Calculated properties

HSE06 run on La₄Ni₃O₈ (space group No. 69), P replacing O (site 1 of 3), 1 in 16 (remark: doubtful: the cells may be in different spin or electronic states, so their differences needn't come from the stated change) finished: net spin moment of the cell = 5 μB
vdW-DF3-opt1 run on Mg₄La₂NiAu (space group No. 38), neutral Mg monovacancy (next to 1 Au, 5 La, 4 Mg and 2 Ni), 32-atom cell, from the pure elements (remark: doubtful: it includes the strain energy of another functional's geometry) finished: formation energy = 1.68 eV
r2SCAN run on V₃Mo₃B₄ (space group No. 5), Mn replacing vanadium (12-fold site), 1 in 9 (remark: doubtful) finished: substitution energy = 0.58 eV
LDA (VWN)+SOC run on Nb4O5 (space group P42/nmc) finished: density of states within about 0.4 eV of the Fermi level = 0.326 states/eV per atom
r2SCAN+rVV10 run on half-Heusler ZrIrAs (space group No. 216), Ru replacing Ir, 1 in 8 finished: theoretical widest gap near the Fermi level = 0.759 eV, theoretical gap between filled and empty levels = 0.000 eV
r2SCAN run on MgHgAs (space group No. 2) finished: volume = 26.4 Å³/atom
r2SCAN+SOC run on Ga₃Al₃As₂Sb₄ (space group No. 25), neutral As interstitial, 24-atom cell, from the pure elements (remark: doubtful: it includes the strain energy of another functional's geometry) finished: formation energy = 2.44 eV
MACE-MPA-0 (machine-learned potential) run on Mg₂Hg₂ZnCd₃S₈ (space group No. 6) finished: formation energy = -0.72 eV/atom